Computed values

Formula; System; Method; Wave number (harmonic) [1/cm]
H-covered Si(001)-2×1; "band of the twist of GeH2 bonded to two Si (mixed with the wag of GeH2 bonded to two Si; one mode per cell) at the reacting site before the step H* + H* → H2(g) (with one atom from each of two neighbouring top atoms that aren't dimerised (SiH-H and GeH-H); each site atom also has an outer H), 2.4 nm² cell"; PBEsol; 553